* diamond-cubic Ge (Fd-3m), Si on Ge's site next to interstitial H, at the measured lattice, charge -1, atom: Ge with 1 Si at 2.39 Å and 3 Ge at 2.44 to 2.45 Å, 2.4 Å from the defect: r2SCAN meta-GGA ground-state partial charge on germanium from Bader analysis -0.11 e, defect-induced change in the Bader charge on germanium -0.11 e